crystal	space group	system	method	remark	result
Cd3Hg2ZnTe6	Cm	-	PBEsol	doubtful: the gap is so narrow that the bands may be inverted	hole mass (harmonic mean over directions) 0.066 m_e
ScPt2Cd	P4/mmm	at 20 GPa	PET-OMAD-S (machine-learned potential)	-	volume 15 Å³ per atom
Na2CrO4	R-3	+1% biaxial strain in the (0001) plane	LDA	-	energy relative to the unstrained cell 0.693 meV/atom; mean in-plane stress, positive in tension 0.806 GPa
hexagonal perovskite barium nickel trioxide	-	-	HSE06	-	calculated smallest direct gap 3.355 eV; hole mass (harmonic mean over directions) 4.498 m_e